We ran PBEsol on AuBa₂ClO₂ (R3̄m) (+1% biaxial strain in the (11-20) plane) and found that its volume is 25.4 Å³/atom.